First-principles data

Compound & System & Method & Remark & Areal density of contacts from the film's N to the electrode's W [per nm²] & Shortest length of contacts from the film's N to the electrode's W [Å] & Mean length of contacts from the film's N to the electrode's W [Å] & Areal density of contacts from the film's Al to the electrode's W [per nm²] & Shortest length of contacts from the film's Al to the electrode's W [Å] & Mean length of contacts from the film's Al to the electrode's W [Å] \\
\hline
wurtzite Al0.67Sc0.33N(0001) film sandwiched between two W(110) electrodes under short-circuit boundary conditions & 8 cation planes thick, ordered alloy with zigzag chains of the rarer cation, bcc W strained to fit the film, abrupt single-domain model, with 2/3 N added for each outermost cation at its top interface, polarized toward the top interface, at the interface that the polarization points away from & r2SCAN+rVV10 & not checked against measurements & 18.1 & 2.05 & 2.30 & 18.1 & 2.69 & 3.05 \\